compound; space group; system; method; typical In–In nearest-neighbor distance [angstrom]; typical distance d(In–Cu) to the closest Cu atom [angstrom]; typical distance d(In–Al) to the closest Al atom [angstrom]; typical Cu–Cu nearest-neighbor distance [angstrom]; typical distance d(Cu–Al) to the closest Al atom [angstrom]; typical Al–Al nearest-neighbor distance [angstrom]
CuAl2; I4/mcm; randomly placed In atoms on Al sites, 6.2 per 100 lattice sites, or 9% of the Al sites; DFT (PBEsol); 3.81; 2.65; 2.82; 2.42; 2.54; 2.72